Simulation summary

## the gas-phase ion-pair formation e⁻ + YCl2(OSiMe3) → YCl2⁺ + OSiMe3⁻ + e⁻
ωB97M-V//ωB97X-D3(BJ) results
remark: not checked against measurements
E_th (thermochemical, 0 K): 9.51 eV

## amorphous Ga-Zn-O with Ga:Zn = 1:5, O atom (neighbours Zn at 1.97 Å (which has 4 O), Zn at 2.03 Å (4 O), Zn at 2.03 Å (4 O), Zn at 2.12 Å (4 O); 2.58 Å from the defect) at interstitial H (charge -1; as H on metal; nearest metals Zn at 1.5 Å, Zn at 2.0 Å, Zn at 2.7 Å, Zn at 2.8 Å and Zn at 3.0 Å)
r²SCAN ΔSCF results
remark: not checked against measurements; a learned potential made the glass; usually not the lowest form at this charge; without the cell's charged background, about 0.2 eV higher per unit of positive charge
O 1s core-level binding energy shift relative to the O average in the defect-free film: -0.60 eV

## MoCl4 on tetragonal MoSi2(112), Si-terminated, precovered with CH3 (6.5 nm⁻²), supercell area of 1.24 nm²
RPBE//rev-vdW-DF2 results
remark: the same calculation in rev-vdW-DF2 missed its lab check on clean surfaces; the surface itself rearranges; the layer rearranges into a higher form than its reference, and a lower one may exist; the layer has a lower arrangement that the search missed; may include a further rebuilding of the surface
adsorption energy E_ads (negative = bound): 2.03 eV

## amorphous In-Zn oxide (In:Zn = 1:1), O atom (bonded to 3 In and 2 Zn; 3.32 Å from the defect) at an O vacancy (charge 0; the missing O was bonded to 3 In; nearest metals In at 2.0 Å, In at 2.3 Å, In at 2.6 Å, Zn at 3.2 Å and Zn at 3.3 Å)
LAK on r²SCAN geometries results
remark: such values missed their lab check; a learned potential made the glass; it may ionize in a larger cell; the sign means little, as η is near 1
¹⁷O C_Q: -0.73 MHz